DFT results

wurtzite gallium nitride [No. 186], In–Mn complex (In_Ga–Mn_Ga), charge +2, spin 1, about C1 symmetry, nucleus: Mn with 4 N at 1.78 to 1.82 Å, part of the defect and with the most spin by r2SCAN on HSE06 geometries (remark: not checked against measurements) → nuclear quadrupole coupling constant of ⁵⁵Mn -9.78 MHz